ordered K₀.₅Na₀.₅CuSe (P3̄m1) by PET-OMat-S (machine-learned potential) (remark: without LO-TO splitting) -> highest zone-center phonon 187 cm-1